DFT results

When the reaction butanal → C4H7O* + H* (as an enolate) on amorphous Al$_2$O$_3$ surface with an OH density of 7.2 nm⁻² (1.11 nm² cell) is calculated with r²SCAN+rVV10 (remark: one patch of a glass that a learned potential made; the slab has a lower form), the Bader charge of the reacting Al atom at the transition state is 2.61 e, the Bader charge of the reacting C atom at the transition state is -0.18 e and the Bader charge of the reacting H atom at the transition state is 0.51 e. When CCHCCO(a) → CCHC(a) + CO(a) on the ruthenium (10-15) surface is calculated with RPBE//rev-vdW-DF2 (remark: not checked against measurements), the reaction energy (each species adsorbed separately) is -0.56 eV. We ran LAK on r²SCAN geometries on an O atom (bonded to 1 Ga and 3 Zn; to 1 Ga and 2 Zn without the defect; 3.81 Å from the defect) at an O vacancy (charge 0; the missing O was bonded to 1 In, 1 Ga and 2 Zn; nearest metals Ga at 1.7 Å, Zn at 1.8 Å, Zn at 2.3 Å, In at 2.4 Å and Zn at 3.2 Å) in amorphous InGaZnO$_4$ (remark: such values missed their lab check; a learned potential made the glass) and found that its quadrupole coupling C_Q of ¹⁷O is -2.54 MHz. We ran PBEsol with a finer k-mesh on r²SCAN+rVV10 geometries on a wurtzite-phase Al$_{0.67}$Sc$_{0.33}$N(0001) layer between two aluminum (111) contacts held at the same potential (8 cation planes thick, ordered alloy with zigzag chains of the rarer cation, fcc Al strained to fit the film, abrupt single-domain model, with 1/3 H added for each outermost cation at its top interface, polarized away from the top interface) (remark: the same calculation in HSE06 missed its lab check; an electrode reconstructed) and found that its electron barrier (interface that the polarization points away from) is 0.71 eV, its electron barrier (interface that the polarization points toward) is 0.87 eV, its hole barrier (interface that the polarization points away from) is 2.16 eV and its hole barrier (interface that the polarization points toward) is 2.00 eV. We ran HSE06 on r²SCAN+rVV10 geometries on polar orthorhombic (Pca21) ZrO2 with Gd on 3.12% of the cation sites and F on 1.56% of the anion sites (stress-free, one quasi-random Zr31GdO63F cell) (remark: not checked against measurements; 4f levels left out) and found that its calculated band gap (counting any defect levels) is 5.53 eV. We ran DFT (LDA) on zincblende GaN with 8.33% Sc cation substitution (stress-free, one quasi-random Ga44Sc4N48 cell) and found that its lattice constant a is 4.486 Å. We ran HSE06 on r²SCAN geometries on B_i at the interstitial-type Frank partial in cubic Si (Fd-3m, No. 227) (Burgers vector 1/3⟨111⟩, line along ⟨110⟩, fault plane (111), core structure: 5/7 ring, with every atom fourfold, one defect per 15.4 Å of line) (remark: the same calculation in r2SCAN missed its lab check) and found that its binding energy to the dislocation (positive if they attract, Fermi level at mid-gap, charge -1 at the core and +1 in the bulk) is 2.20 eV, its binding energy to the dislocation (positive if they attract, charge +1) is 1.91 eV and its binding energy to the dislocation (positive if they attract, charge -1) is 2.83 eV. When La/W co-substituted Pca2₁ ZrO$_2$ (La on 6.25% of cation sites, W on 3.12% of cation sites) (stress-free, one quasi-random Zr29La2WO64 cell) is calculated with DFT (LDA), the mean static permittivity (at fixed strain) is 26.6, the static permittivity along the long axis a (at fixed strain) is 22.6, the static permittivity along b (at fixed strain) is 29.2 and the static permittivity along the polar axis c (at fixed strain) is 28.0. When a free-standing (001) film of 6 cation layers cut from polar orthorhombic (Pca21) HfO2 (polar axis c, 1×2 cell, with 2 × (OH⁻ added on the positive face and H⁺ added on the negative face), doped with 1 Y for Hf and 1 interstitial H per 52 Å² cell, dopants in the outermost cation layer at the polarization's negative face) is calculated with one-shot HSE06 on r²SCAN+rVV10 orbitals and geometries (remark: the same calculation in r2SCAN+rVV10 missed its lab check; includes a lasting rearrangement of the host with the dopants in the middle), the segregation energy from the film's middle (negative if favorable) is -1.636 eV per Y. When the reaction Ru(Me-amd)2(CO)2* → Ru(Me-amd)(CO)2* + Me-amd* on Al-terminated RuAl(100) (Me-amd: N,N'-dimethylacetamidinate) is calculated with harmonic transition-state theory on r²SCAN+rVV10//rev-vdW-DF2 (remark: the same calculation in rev-vdW-DF2 missed its lab check on barriers; the saddle is mainly another motion than the bond's breaking), the log10 of the forward rate constant in s⁻¹ (200 °C) is 2.0, the log10 of the forward rate constant in s⁻¹ (300 °C) is 3.8, the log10 of the forward rate constant in s⁻¹ (400 °C) is 5.1, the log10 of the backward rate constant in s⁻¹ (300 °C, per site at unit coverages) is -27.9 and the log10 of the reaction probability per collision from the gas (300 °C) is 0.0. When B_1 on Ag(111) is calculated with DFT (PBEsol) (remark: the same calculation in r2SCAN+rVV10 missed its lab check on barriers), the hopping diffusion barrier in the easiest direction is 0.056 eV. We ran HSE06 (partly with r²SCAN force constants) + T-matrix and Boltzmann transport on a beryllium dopant on an indium site (Be$_{In}$) in InP (charge -1, no free-carrier scattering, 1e20 defects/cm³) (remark: the same calculation in r2SCAN missed its lab check on dopants that give free carriers; the defect's scattering is probably a little low) and found that its lattice thermal conductivity at 300 K (free paths limited by boundaries to 20 nm) is 3.83 W/(m K), its lattice thermal conductivity at 300 K (free paths limited by boundaries to 100 nm) is 8.75 W/(m K) and its lattice thermal conductivity at 300 K (free paths limited by boundaries to 1000 nm) is 19.4 W/(m K). We ran rev-vdW-DF2 with spin-orbit coupling on AbbA-BccB-CaaC-stacked 3-layer InSe (sites lettered from the bottom, anions in capitals) (remark: not checked against measurements) and found that its valence band maximum relative to the vacuum above (at 0.15 of the way from Γ to K) is -5.678 eV, its share of the valence band maximum on layer 1 from the bottom is 26 %, its share of the valence band maximum on layer 2 from the bottom is 46 %, its share of the valence band maximum on layer 3 from the bottom is 27 %, its conduction band minimum relative to the vacuum above (at Γ) is -4.980 eV and its share of the conduction band minimum on layer 1 from the bottom is 30 %. We ran ωB97M-V/SMD//B3LYP-D4 on the aqueous cleavage of the Si-P bond of SiH2(OH)-PH2 (a cluster model of phosphorus-doped silicon) by HF2⁻ (3 further explicit waters, etchant at 1 mol/L, associative path) (remark: this method missed its lab check; no saddle was found, so a constrained structure stands in for it) and found that its Gibbs energy of the first transition state relative to the separated reactants (Si-F forms, 25 °C) is 49.6 kJ/mol. When a perovskite cell of 4 SrTiO$_3$ units with co-substitution of 1 Sr by La and 1 O by N (lowest arrangement found, stress-free, space group P1) is calculated with DFT (PBEsol) (remark: not checked against measurements), the calculated band gap is 1.34 eV. We ran rev-vdW-DF2 on cleavage of SiClCH3* into CH3* and SiCl* on IrSi(011) terminated by Si (axis convention b < a < c) (remark: not checked against measurements) and found that its reaction energy (each species adsorbed separately) is 0.14 eV.